{"compound": "CoMnVSi", "space_group": "F-43m, no. 216", "method": "PBEsol", "lowest optical phonon at the zone centre (negative if imaginary) [cm⁻¹]": 255.5}